Calculated properties

- Pt<sub>2</sub>Ni (P-3m1, No. 164): SOGGA11 volume 14.2 Å3/atom
- As<sub>2</sub>Ir<sub>2</sub>O<sub>7</sub> (Fd-3m, No. 227): MS1 R(589 nm) 18.49 %, n at 589 nm 1.927, optical constant k at λ = 589 nm 0.943, n at 193 nm 1.882, optical constant k at λ = 193 nm 1.839
- L12 ScPd<sub>3</sub> (Pm-3m, No. 221): PBEsol D(E) averaged from about 0.4 eV below to about 0.4 eV above E<sub>F</sub> 0.703 states/eV per atom
- Sc2TiAs3 (P-3m1): MACE-MPA-0 (machine-learned potential) single-crystal elastic constant C44 80.00 GPa, Poisson's ratio from the Hill-averaged bulk and shear moduli 0.217, longitudinal wave speed c<sub>L</sub> in a polycrystal 5.739 km/s, polycrystalline transverse sound velocity 3.450 km/s, θ<sub>D</sub> from elastic constants 423.4 K
- ZrIr<sub>2</sub>Au (P4/mmm, No. 123): PET-OMAD-S (machine-learned potential) volume 15.8 Å3/atom
- TiFe<sub>2</sub>Sn (P4/mmm, No. 123), lattice parameters set to TiFe<sub>2</sub>Al values: BEEF-vdW net magnetization 0.00 μB/atom
- CoNi<sub>5</sub> (Cmmm, No. 65), lattice parameters set to CoPd<sub>5</sub> values: r2SCAN D(E) averaged from about 0.2 eV below to about 0.2 eV above E<sub>F</sub> 1.261 states/eV per atom, spin polarization near the Fermi level -77.31 %, maximum spin magnetic moment on a single atom 2.207 μB
- BaSr<sub>3</sub>Au<sub>4</sub>Sn<sub>4</sub> (C2/m, No. 12): r2SCAN volume 28.7 Å3/atom
- TiPt<sub>7</sub> (I4/mmm, No. 139): BEEF-vdW D(E) averaged from about 0.2 eV below to about 0.2 eV above E<sub>F</sub> 0.968 states/eV per atom
- Sc4RuNi (I422), at 4 GPa: PET-OMat-S (machine-learned potential) modulus of rigidity (Hill average) 25.30 GPa, polycrystalline Young's modulus (Hill) 69.87 GPa, single-crystal elastic constant C11 135.6 GPa, single-crystal elastic constant C12 100.6 GPa, single-crystal elastic constant C13 59.72 GPa, single-crystal elastic constant C33 169.2 GPa
- NbMo<sub>3</sub>S<sub>4</sub>Se<sub>4</sub> (P-6m2, No. 187): rev-vdW-DF2 enthalpy of formation -0.88 eV/atom
- Ga5P2AsSb2 (I-4m2): r2SCAN volume 24.0 Å3/atom